DFT results

According to LAK on r²SCAN geometries, a Zn atom (neighbours O at 1.87, 1.91 and 1.93 Å; nearest metal Ga at 3.16 Å; 2.49 Å from the defect) at interstitial H (charge 0; as H on metal; nearest metals Zn at 1.7 Å, In at 2.2 Å, Zn at 2.5 Å, Ga at 2.8 Å and In at 3.1 Å) in amorphous InGaZnO4 of low density (5.24 g/cm³) (remark: a learned potential made the glass; the structure isn't a minimum in HSE06; this form is never the stable one in HSE06) has a net s spin on the atom (in its PAW sphere) of -0.002 electrons, a net p spin on the atom (in its PAW sphere) of -0.002 electrons and a net d spin on the atom (in its PAW sphere) of 0.003 electrons.